[r2SCAN] Rb2PbGeBr6 (space group Pc): theoretical bandgap energy = 2.9 eV
[linear response in PBEsol] SrHg3 (space group #194): electron-phonon coupling constant λ = 1.07
[a constant relaxation time in r²SCAN] NiHfS2 (space group #186), temperature: 600, doping: 21: S (n-type, 10²¹ cm⁻³, 600 K, constant τ) = -173 uV/K, Seebeck coefficient at 600 K and a hole concentration of 10²¹ cm⁻³ in the constant relaxation time approximation = 36 uV/K
[a learned potential, at 300 K with vibrations, on a structure that the potential relaxed and DFT didn't] Zr2CSb (space group P63/mmc): volume at 300 K from a machine-learned potential including vibrational effects = 17.75 A^3/atom
[r2SCAN] BiSbS2I2 (space group Pm): theoretical direct gap Eg^dir = 1.89 eV
[PBE] Hf2TcCuSb2 (space group #115): average volume per atom = 21 A^3/atom
[r²SCAN+rVV10] CaBr2 (space group Pmmn), no spin: ρ = 3.46 g/cc, cohesive energy (E_coh) = 3.96 eV atom⁻¹; vs measured: CaBr2 (Pnnm): density = 3.35 g/cm³ (298 K), cohesive energy = 3.76 eV per atom (heats of formation)
[r²SCAN+rVV10] BaTiN2 (space group #129): lowest Γ-point optical vibrational wavenumber = 82 1/cm, maximum zone-center phonon frequency with LO-TO splitting = 827 1/cm, average frequency of the IR-active modes = 167 1/cm
[r2SCAN] HgAsO3 (space group #162): ε∞ = 4.18
[r2SCAN] Na2Be3Al2F14 (space group #11): ε∞ = 1.68
[r2SCAN] LuBO3 (space group #12): ρ = 6.18 g/cc, signed distance to the hull of all other phases (positive above) = 73 meV atom⁻¹, cohesive energy (E_coh) = 7.07 eV atom⁻¹; vs measured: LuBO3 (phase not stated): density = 6.9 g/cm³
[r2SCAN] RbSc(SO4)2 (space group C2/m): ε∞ = 2.52